Simulation summary

With r2SCAN+rVV10, we obtain for Ti3AlC(100) (Pm-3m)/CsPbCl3(100) (Pm-3m) a minimum distance across the interface d_min of 2.41 Å and an interface dipole potential of 0.85 eV. Calculations on Al(001)/Si(001) interface with Sb on the Si site (incorporated dose: 0.42x10^14 at/cm2) with r²SCAN (remark: the contact is strongly strained; the reference site may not be converged; an idealized interface; this method failed its lab check) yield a segregation energy from bulk Si of -0.94 eV. With r2SCAN+rVV10 with HSE06 band edges, we obtain for SiSe2(110) (Ibam) covered by BaWO4(001) (I41/a) a VBO (BaWO4 − SiSe2) of -1.39 eV and a CBO (BaWO4 − SiSe2) of 2.17 eV. Calculations on a-Al2O3 covered by Pt3Ir with r2SCAN with HSE06 band edges (remark: a learned potential made the glass; doubtful) yield a p-type SBH of 3.033 eV.